Calculated properties

Calculations on SnPd7Si2 (space group I4/mmm) with r2SCAN yield a shear modulus μ of 57.9 GPa, a Young's modulus E of 156 GPa, a Poisson's ratio (μ) of 0.35, a density ρ of 9.82 g/cc, a bulk modulus −V(∂P/∂V) of 172 GPa and a universal anisotropy index (5G_V/GR + KV/KR − 6) of 0.75.

With r2SCAN, we obtain for Mn4Se2S3 (space group C2/m) a shear modulus μ of 32.2 GPa, a Young's modulus E of 81.9 GPa, a Poisson's ratio (μ) of 0.27, a density ρ of 4.61 g/cc, a bulk modulus −V(∂P/∂V) of 59.4 GPa and a universal anisotropy index (5G_V/GR + KV/KR − 6) of 0.11.